DFT results

formula; symmetry; method; result
La5Pb3C; P63/mcm, No. 193; DFT-r2SCAN; "mean La Bader volume 25.6 Å³; mean Pb Bader volume 44.2 Å³; mean C Bader volume 19.7 Å³"
C10H9ClN2O4; P21, No. 4; r2SCAN+rVV10; computed band gap E_g 2.16 eV
La2Ni2GeP; P-6m2, No. 187; DFT-r2SCAN; "electron occupation of the 4s subshell per germanium atom 1.4; E_F-referenced center of mass of the occupied Ge 4s partial DOS -8.52 eV; electron occupation of the 4p subshell per germanium atom 3.2; E_F-referenced center of mass of the occupied Ge 4p partial DOS -2.31 eV; electron occupation of the 3p subshell per phosphorus atom 3.9; E_F-referenced center of mass of the occupied P 3p partial DOS -3.32 eV"
CsKPaBr6; P-31c, No. 163; r2SCAN+rVV10; "density of states effective mass for electrons 22 m0; effective DOS N_c (T = 300 K) 2.6e+21 cm⁻³; energy separation to the next conduction band of the same spin 0.00 eV; ΔE from CBM to opposite-spin CBM 0.42 eV; hole density-of-states effective mass 21 m0; valence-band effective DOS at room temperature 2.3e+21 cm⁻³"